Calculated properties

We ran r2SCAN+rVV10 on trimethylgallium adsorbed on a full inhibitor layer of butanethiol (bound by BuSH + OH* → C4H9S* + H2O; 3.3 per nm²) on amorphous HfO2 with 6.7 OH per nm² (1.19 nm² cell) (remark: one patch of a glass that a learned potential made) and found that its nearest-neighbour distance from the molecule's Ga to inhibitor S is 2.52 Å, its height of the precursor's Ga relative to the undisturbed layer's topmost non-H atom is -1.4 Å and its adsorbate net charge from Bader analysis is -0.11 e.
We ran optB88-vdW//r2SCAN+rVV10 on the reaction HfCl4 → HfCl3* + Cl* at a full inhibitor layer of (dimethylamino)trimethylsilane (bound by SiMe3(NMe2) → SiC5H14N* + ½ H2; 1.9 per nm²) on bare Cu(110) (1.08 nm² cell) (remark: not checked against measurements; from a constrained structure, not a true saddle; the inhibitors move aside, over an unknown barrier) and found that its transition-state energy referenced to the reactants at infinite separation is -0.46 eV, its activation energy from the adsorbed state is 0.53 eV and its shift of the transition-state energy by the inhibitor, inhibited less uninhibited surface, each at its best site is 0.76 eV.
When a full inhibitor layer of aniline (bound by aniline → C6H6N* + ½ H2) on clean (111) surface of rhodium (0.99 nm² periodic slab, molecular surface concentration 3.0 nm⁻²) is calculated with r2SCAN+rVV10, the mean d(N-Rh) of the bonds to the surface is 2.13 Å, the mean d(C-Rh) of the bonds to the surface is 2.18 Å, the mean qB of the largest adsorbed fragment of each molecule is -0.45 e and the difference in cell dipole moment, inhibited minus uninhibited surface (positive if its positive end points outward) is 0.82 e Å.
When the reaction CoCp2 → C10H9Co* + H* (by C-H scission; CoCp2 = bis(cyclopentadienyl)cobalt) at a full inhibitor layer of (dimethylamino)trimethylsilane (bound by SiMe3(NMe2) → SiC5H14N* + ½ H2; 1.9 per nm²), less one molecule per cell, on clean (0001) surface of ruthenium (A = 1.57 nm² per cell) is calculated with r2SCAN+rVV10 (remark: not checked against measurements; an unconfirmed saddle), the transition-state energy referenced to the reactants at infinite separation is -1.27 eV, the activation energy from the adsorbed state is 0.38 eV and the shift of the transition-state energy by the inhibitor, inhibited less uninhibited surface, each at its best site is 0.35 eV.
We ran optB88-vdW//r2SCAN+rVV10 on the reaction [C4H9S]* + HfCp(OMe)3 → OMe* + [C4H9S]Hf(C5H5)(OMe)2 (HfCp(OMe)3 = (cyclopentadienyl)trimethoxohafnium) at a full inhibitor layer of butanethiol (bound by BuSH → C4H9S* + ½ H2; 6.1 per nm²), less one molecule per cell, on clean (110) surface of tungsten (A = 1.48 nm² per cell) (remark: not checked against measurements; from a constrained structure, not a true saddle; the reference layer relaxed to a lower form) and found that its transition-state energy referenced to the reactants at infinite separation is 2.98 eV and its activation energy from the adsorbed state is 3.94 eV.
We ran ωB97M-V//r2SCAN+rVV10 on the reaction O-[C3H9Si]* + Si(OH)(OtBu)3 → O-Si(OtBu)3* + [C3H9Si]OH (Si(OH)(OtBu)3 = tris(tert-butoxy)(hydroxy)silane) at a full inhibitor layer of (dimethylamino)trimethylsilane (bound by SiMe3(NMe2) + H* → SiC3H9* + C2H7N; 0.7 per nm²) on methylated amorphous SiO2 with 2.8 × 10¹⁴ Si-CH3/cm² and 1.4 × 10¹⁴ OH/cm² (SiOCH model) (A = 1.45 nm² per cell) (remark: not checked against measurements; one patch of a glass that a learned potential made; the slab may have a lower form) and found that its reaction energy with the products still adsorbed, referenced to the separated reactants is -0.95 eV and its ΔE, separated reactants → separated products is -0.36 eV.
When RuO4 adsorbed on a full inhibitor layer of methanethiol (bound by MeSH → CH3S* + ½ H2; 6.2 per nm²) on bare TiN(100) (1.78 nm² cell, gas at 10 Pa) is calculated with transition-state theory on optB88-vdW//r2SCAN+rVV10 (remark: not checked against measurements; with estimated vibrations), the log₁₀ of the equilibrium fractional surface coverage of the undissociated molecule at 250 °C, reactions excluded is 0.0.
When the reaction O-H* + MoO2(acac)2 → O-MoO2(acac)* + Hacac (MoO2(acac)2 = bis(acetylacetonato)dioxomolybdenum) at a full inhibitor layer of acetic acid (bound by AcOH + OH* → C2H3O2* + H2O; 5.4 per nm²) on a-Al2O3 with a surface OH coverage of 7.2 per nm² (10 Pa gas pressure, 1.11 nm² cell) is calculated with transition-state theory on ωB97M-V//r2SCAN+rVV10 (remark: not checked against measurements; one patch of a glass that a learned potential made; the inhibitors move aside, over an unknown barrier; the reference layer relaxed to a lower form; the slab has a lower form; with estimated vibrations), the common logarithm of the rate coefficient for the reverse process (per second) at 250 °C is 3.3 and the log10 γ (γ = reaction probability per collision) at 250 °C is -25.2.